{"compound": "Ir₂CoNi(100) slab", "space_group": "I4̄m2", "system": "t_film = 5.4 Å", "method": "r2SCAN meta-GGA", "remark": "doubtful: the reference from which the result counts may be unsound", "surface energy per unit area [J m-2]": 2.52}
{"compound": "Ca₄Pd₂N(100) slab", "space_group": "I4/mmm", "system": "t_film = 4.7 Å", "method": "PET-OMat-S (machine-learned potential)", "surface energy per unit area [J m-2]": 0.51}
{"compound": "Y3Ru2In", "space_group": "P4/mmm", "system": "(110) surface, 9.7 Å film", "method": "r2SCAN meta-GGA", "surface energy per unit area [J m-2]": 1.44}
{"compound": "La₂PdCuGe₂(112̄0) slab", "space_group": "P6̄m2", "system": "t_film = 8.6 Å", "method": "r2SCAN+SOC", "surface energy per unit area [J m-2]": 1.30}
{"compound": "MgCN₂(101̄0) slab", "space_group": "R3̄m", "system": "t_film = 7.5 Å", "method": "DFT (PBEsol)", "surface energy per unit area [J m-2]": 1.44}
{"compound": "WNi₃(0001) slab", "space_group": "P6₃/mmc", "system": "t_film = 8.4 Å", "method": "SevenNet-0 (machine-learned potential)", "surface energy per unit area [J m-2]": 2.21}
{"compound": "Fe₅Co₃(100) slab", "space_group": "I4/mmm", "system": "t_film = 5.9 Å", "method": "r2SCAN meta-GGA", "surface energy per unit area [J m-2]": 2.70}
{"compound": "Zr3MoRu2Si3", "space_group": "Amm2", "system": "(010) surface, 17.7 Å film", "method": "r2SCAN meta-GGA", "surface energy per unit area [J m-2]": 2.63}
{"compound": "Mg₂HgZnSe₄(100) slab", "space_group": "I4̄2m", "system": "t_film = 5.9 Å", "method": "r2SCAN meta-GGA", "remark": "doubtful: it includes the strain energy of another functional's geometry", "surface energy per unit area [J m-2]": 0.93}
{"compound": "YMn₂Ga₄(101) slab", "space_group": "I4/mmm", "system": "t_film = 8.0 Å", "method": "r2SCAN+rVV10", "surface energy per unit area [J m-2]": 1.21}
{"compound": "Y₄SiGeS₂(100) slab", "space_group": "I4̄m2", "system": "t_film = 8.5 Å", "method": "MACE-MPA-0 (machine-learned potential)", "surface energy per unit area [J m-2]": 0.80}
{"compound": "KBiSeTe(112̄0) slab", "space_group": "R3m", "system": "t_film = 8.7 Å", "method": "r2SCAN meta-GGA", "surface energy per unit area [J m-2]": 0.29}
{"compound": "CdSnO₃(112̄0) slab", "space_group": "R3c", "system": "t_film = 5.5 Å", "method": "r2SCAN meta-GGA", "surface energy per unit area [J m-2]": 1.19}
{"compound": "NaAuC2", "space_group": "P4/mmm", "system": "(110) surface, 5.3 Å film", "method": "DFT (PBEsol)", "surface energy per unit area [J m-2]": 0.17}
{"compound": "ZrCo₄Ge₆(001) slab", "space_group": "I4̄2m", "system": "t_film = 12.8 Å", "method": "DFT-LDA", "remark": "doubtful: it includes the strain energy of another functional's geometry", "surface energy per unit area [J m-2]": 1.60}
{"compound": "ScHf₄N₄(001) slab", "space_group": "I4/m", "system": "t_film = 6.7 Å", "method": "HSE06 hybrid DFT", "remark": "doubtful: it includes the strain energy of another functional's geometry", "surface energy per unit area [J m-2]": 1.59}